* CH₃CH₂I* → CH₃CHI* + H* on Ru(0001) precovered with 0.6 cymene nm⁻², 1.59 nm² cell, cymene: p-cymene: optB88-vdW//rev-vdW-DF2 (remark: the same calculation in rev-vdW-DF2 missed its lab check on clean surfaces' barriers; any barrier to entering the layer is left out; only an estimate, as no saddle converged; further bonds break past the saddle; the top lies below the separated reactants or products) ETS − E(gas-phase reactant) -0.83 eV